Calculated properties

HSE06//r2SCAN+rVV10 predicts that the hydroxylated (111) surface of MgO bearing 13.1 bridging OH groups per nm², following replacement of 3.3 of these groups per nm² with bromine (0.92 nm² supercell) has a vacuum level shift relative to the unmodified surface, referenced to the electrostatic potential deep in the slab of 2.96 eV. DD-r2SCAN gives an In–Ta defect pair (In_Hf–Ta_Hf) in monoclinic HfO2 [P21/c, monoclinic] (lowest-energy structure taken separately for each charge) (remark: the supercell may bias an open shell's anisotropy; not checked against measurements) a lowest principal value of the force dipole tensor at defect charge q = +1, Fermi level at the top of the valence band (positive when it dilates the crystal) of -4.1 eV, a middle eigenvalue of the elastic dipole tensor, charge state +1, E_F at the valence band maximum (positive for lattice expansion) of 0.2 eV and a highest principal component of the elastic dipole tensor, P_max (charge state +1, Fermi level at the valence band maximum, positive for expansion of the host) of 2.4 eV. DD-PBE0 on HSE06 geometries gives a N–Si defect pair (N_O–Si_Zr) in monoclinic ZrO2 (charge 0, spin 1/2, on the O site with 4 Zr at a mean 2.21 Å, about C1 symmetry, nucleus: Si with 3 O at 1.65 to 1.70 Å and 1 N at 1.77 Å, part of the defect, 1.77 Å from the atom with the most spin) (remark: this charge is never the stable one) a local spin population from Voronoi analysis of -0.002 electrons. r²SCAN gives a Ga atom (bonded to 4 O; 3.46 Å from the defect) at interstitial H (charge -1; as H on metal; nearest metals Zn at 1.6 Å, Zn at 1.7 Å, Ga at 2.7 Å, Zn at 3.0 Å and Ga at 3.5 Å) in amorphous Ga-Zn oxide (Ga:Zn = 1:2) (remark: such values missed their lab check; a learned potential made the glass; usually not the lowest form at this charge; includes a lasting rearrangement of the glass; the sign means little, as η is near 1) a gallium-71 quadrupolar coupling C_Q of -16.4 MHz and a quadrupole asymmetry parameter η of 0.90. r2SCAN-D4//rev-vdW-DF2 gives solid La(C5H4SiMe3)3 (C5H4SiMe3 has SMILES C[Si](C)(C)c1cc[cH-]c1) (molecular crystal, space group Pbca, 8 formula units per primitive cell) (remark: the same calculation in rev-vdW-DF2 missed its lab check on differences between like compounds) a sublimation energy at 0 K without ZPE of 127.7 kJ mol⁻¹, a Δ_subH at 298 K (approximated by static Δ_subE − 2RT) of 122.7 kJ mol⁻¹ and a D4 vdW part of the vibrationless sublimation energy of 95.4 kJ mol⁻¹. ωB97X-D3(BJ) gives the vapor-phase conversion of BCl2CH2CH3 and Zn(C2H5)2 into BCl(CH2CH3)2 and Zn(C2H5)Cl by exchange of ligands a new B–C bond length in the first product of 1.57 angstrom, a Mayer bond order of the new B-C bond in the first product of 1.14, a B Hirshfeld charge (first product) of 0.19 e, a length of the newly formed Zn–Cl bond in the second product of 2.11 angstrom, a Mayer bond index for the Zn-Cl bond formed in the second product of 1.02 and a q(Zn) (Hirshfeld, second product) of 0.50 e. r²SCAN gives Sn on Si's site next to interstitial C in diamond cubic Si [Fd-3m] (charge -1, Cs symmetry, further mode above the host's phonon bands: the only one calculated, largest on a Si with 1 C and 3 Si as neighbours) (remark: the defect has a further local mode, which wasn't calculated) a vibrational frequency in the harmonic approximation of 629 cm⁻¹. PBEsol on r2SCAN geometries predicts that an O vacancy (4.1 Å into the amorphous SiO2 from the electrode's outer plane; nearest its centre are Si at 1.3 Å, Si at 1.5 Å and O at 2.4 Å) in a stack of a-HfO2/a-SiO2 between TiN(001) electrodes with 1.7 extra O atoms per nm² (remark: atoms' shifts narrowly missed their lab check; one small model of the interface; the stack has a lower, rebuilt form) has an initial-state Si 2p XPS shift produced by the defect at a single atomic site 1.3 Å from its center of -0.15 eV, an initial-state Si 2p XPS shift produced by the defect at a single atomic site 1.5 Å from its center of -0.17 eV, a defect-induced O 1s BE shift without final-state effects (mean of 2 atoms 2.4 Å from the defect center) of 0.02 eV, an initial-state O 1s XPS shift produced by the defect at a single atomic site 2.5 Å from its center of 0.06 eV, an initial-state O 1s XPS shift produced by the defect at a single atomic site 2.6 Å from its center of 0.03 eV and an initial-state O 1s XPS shift produced by the defect at a single atomic site 2.7 Å from its center of -0.08 eV. optB88-vdW//rev-vdW-DF2 gives ZrCp2Cl2 adsorbed on Al-terminated D023-ZrAl3(110) (remark: the same calculation in rev-vdW-DF2 missed its lab check) a binding energy to the surface (negative if bound) of -1.10 eV and an E_form using solid Zr and CH4, HCl and H2 gases as references of 5.20 eV. RPBE//rev-vdW-DF2 gives surface decomposition of CH2C(O)CHCCH* to CH2C(O)CHCC* + H* on the Al termination of NiAl(100) (remark: not checked against measurements) a reaction energy for separately adsorbed reactants and products of 0.48 eV. PBEsol on HSE06 geometries predicts that a Mg–P defect pair (Mg_Ga–P_N) in wurtzite GaN (charge 0, spin 1/2, about C3v symmetry, nucleus: Ga with 4 N at 1.93 to 1.98 Å, 4.92 Å from the atom with the most spin, mean of 3 alike) (remark: rough, as it's sensitive to the k-mesh; the isotropic part lacks core polarization) has a Fermi contact term for ⁶⁹Ga of -3.66 MHz and an axial hyperfine coupling constant b of ⁶⁹Ga (with A∥ = a + 2b) of 3.58 MHz. r²SCAN predicts that an O atom (bonded to 1 In and 2 Ga; 3.81 Å from the defect) at interstitial H (charge +1; as a hydroxyl; nearest metals Ga at 2.5 Å, Ga at 2.5 Å, Zn at 2.6 Å, In at 2.7 Å and In at 2.7 Å) in amorphous In-Ga-Zn oxide (In:Ga:Zn = 2:1:2) (remark: such values missed their lab check; a learned potential made the glass; includes a lasting rearrangement of the glass) has a ¹⁷O NMR quadrupolar coupling parameter C_Q of 4.63 MHz and a quadrupole asymmetry parameter η of 0.78. HSE06 predicts that an Au-for-Si substitution (Au_Si) in α-quartz SiO2 (lowest-energy structure taken separately for each charge) (remark: the supercell may bias an open shell's anisotropy; not checked against measurements) has a formation energy shift per percent of tensile biaxial (001) strain, q = +1, at E_F = E_V of -14 meV/%, a strain derivative of the defect formation energy for uniaxial stress along [100] (tensile strain positive), charge state +1, E_F at the VBM, minimum over defect orientations of -30 meV/% and a max. dE_f/dε over orientations (uniaxial stress ∥ [100], tensile ε > 0, q = +1, E_F = E_VBM) of 33 meV/%. rev-vdW-DF2 gives the reaction SiCl4* → SiCl3* + Cl* on Si-terminated MnP-type RhSi(011) (axes b < a < c) precovered with 10.1 F per nm² (1.58 nm² cell) (remark: the layer has a lower arrangement that the search missed; the saddle has no imaginary mode on a rigid slab; the surface itself rearranges; counts from the reactant's rearranged layer; the top may be too high, as its layer is in a higher form than the reactant's; may include a further rebuilding of the surface; the saddle is mainly another motion than the bond's breaking) a d(Si–Cl) at the transition state for the bond being cleaved of 3.14 angstrom, a transition-state net Bader charge of the adsorbate of -0.18 e and a ZPE correction to E_a,fwd of -0.02 eV. ωB97X-D3(BJ) predicts that gaseous Co(EtCp)F⁻ (triplet, anion of: (ethylcyclopentadienyl)fluorocobalt) has a Hirshfeld charge on Co of 0.02 e, a Hirshfeld charge of the ethylcyclopentadienyl group of -0.57 e, a Hirshfeld charge on F of -0.45 e, an unpaired spin population on cobalt from Hirshfeld analysis of 1.86, a summed Hirshfeld spin population over the EtCp ligand atoms of 0.07 and an unpaired spin population on fluorine from Hirshfeld analysis of 0.07. r²SCAN gives an O vacancy near the interface of amorphous La2O3 on amorphous SiO2 (6.1 Å into the amorphous La2O3 from interface 1, total charge +2, reaction: H in the O vacancy + H on a nearby anion → the vacancy + H2) (remark: one path at one site in one model; the end is hardly a minimum; only H's modes are counted, with one too many at the saddle; not checked against measurements) a zero-point vibrational energy (ZPVE) correction to the forward barrier height, with H of -0.033 eV, a zero-point energy correction to the forward activation energy, with deuterium of -0.024 eV, a ΔE_ZPE,rev (H) of -0.008 eV, a ZPVE correction to the reverse reaction barrier with D of -0.005 eV, a change in reaction energy due to zero-point energy, for hydrogen of -0.026 eV and a zero-point energy correction to the reaction energy, with deuterium of -0.018 eV. PBEsol gives rhodium silicide (Rh2Si) [Pnma, orthorhombic] (Co2Si-type phase, lattice parameters b < a < c, shear deformation in the (010)[100] system with relaxation of the other stresses) (remark: the same calculation in r2SCAN missed its lab check) a theoretical shear strength at the first true-stress peak of 13.5 GPa. DD-PBE0 on HSE06 geometries gives a N–H defect pair (N_O–H_i) in theta-Al2O3 (charge -1, spin 1/2, on the O site with 3 Al at a mean 1.83 Å, about Cs symmetry, nucleus: Al with 6 O at 1.78 to 2.03 Å, 4.69 Å from the atom with the most spin) (remark: this charge is never the stable one; the isotropic part lacks core polarization) an a_iso(²⁷Al) of 69.8 MHz and a ²⁷Al anisotropic hyperfine constant b (A∥ = a + 2b) of 2.63 MHz. rev-vdW-DF2 predicts that Al(N(CH3)2)2(acac) adsorbed on Al/Cu-terminated η2-CuAl(001) (axes b < c < a) (acac: acetylacetonate) has an adsorption-induced change in zero-point energy of 0.02 eV, a total net Bader charge summed over the adsorbate atoms of -1.88 e, a ΔΦ_ads at an area of 1.48 nm² per adsorbate of -0.36 eV and a highest adsorbate normal-mode frequency (harmonic approximation) of 3061 cm⁻¹. optB88-vdW//rev-vdW-DF2 gives Co(CO)4(ads) on (Co,Si)-terminated CoSi(100) with I preadsorbed at 4.3 nm⁻² (supercell area of 1.17 nm²) (remark: the same calculation in rev-vdW-DF2 missed its lab check on clean surfaces; it may split as it lands) a binding energy to the surface (negative if bound) of -2.49 eV. r2SCAN+rVV10//rev-vdW-DF2 predicts that the reaction RhCl(PF3)* → Rh(PF3)* + Cl* on Rh(100) (remark: the same calculation in rev-vdW-DF2 missed its lab check) has a forward activation barrier from the adsorbed reactant of 0.06 eV. binary-encounter-Bethe (BEB) theory on G0W0 levels//ωB97X-D3(BJ) predicts that gaseous i-C3F7CN (name: heptafluoroisobutyronitrile) (remark: this method missed its lab check) has a maximum total electron ionization cross section σ_max of 14.8 Å². TASK gives Hf replacing Ga near the interface of an amorphous Al2O3 layer on amorphous InGa3Zn2O8 (4-coordinated site (all O) in amorphous InGa3Zn2O8, 0.2 Å away from interface 1) (remark: one site in one model; shallow levels aren't counted) a most stable charge state over the full E_F range of the a-InGa3Zn2O8 bandgap of 1 e. LAK on r2SCAN geometries gives a Zn atom (with a share of the trapped electrons; neighbours O at 1.98, 1.98 and 2.00 Å; nearest metal In at 2.82 Å; 3.89 Å from the defect) at interstitial H (charge -1; as a hydroxyl; nearest metals Zn at 2.4 Å, Zn at 2.7 Å, Zn at 2.7 Å, In at 2.8 Å and In at 2.9 Å) in amorphous InZnO_x (In/Zn = 1/3) (remark: such values missed their lab check; a learned potential made the glass; it may ionize in a larger cell; metals trap two of the electrons, and in HSE06 such forms are almost never as stable as charge +1; includes a lasting rearrangement of the glass) a C_Q (e²qQ/h) of ⁶⁷Zn of 19.2 MHz and a quadrupole asymmetry parameter η of 0.70.